Calculated properties

According to r²SCAN+rVV10, the reaction C4H11O3Si* + H* → Si(nBu)(OH)3 at a full inhibitor layer of butyltrihydroxysilane (bound by Si(nBu)(OH)3 + OH* → SiC4H11O3* + H2O; 4.2 per nm²) on amorphous HfO2 surface bearing 6.7 OH groups per nm² (1.19 nm² cell) (remark: one patch of a glass that a learned potential made; the reference surface relaxed to a lower form) has a dTS(H–O) of the bond formed in the reaction of 1.11 Å, a dTS(O–H) of the bond cleaved in the reaction of 1.39 Å, a shorter of the two scissile oxygen–hafnium bond distances at the transition state of 2.21 Å, a longer of the two scissile O–Hf bond lengths in the TS geometry of 2.31 Å, a lower bound on ν_imag of the transition state of 591 cm-1 and a zero-point energy correction to the activation energy of -0.14 eV. At the transition-state theory on r²SCAN+rVV10 level, the reaction Ru(EtCp)2 → C14H17Ru* + H* (by C-H scission, on the surface's metal atoms; Ru(EtCp)2 = bis(ethylcyclopentadienyl)ruthenium) at a full inhibitor layer of pentanenitrile (bound by BuCN → C5H8N* + ½ H2; 2.8 per nm²), less one molecule per cell, on bare TiN(100) (1.78 nm² cell, gas at 10 Pa) (remark: not checked against measurements; no saddle was found; the products lie above the transition state; with estimated vibrations) shows a log10 of the reaction probability at 250 °C of -6.6.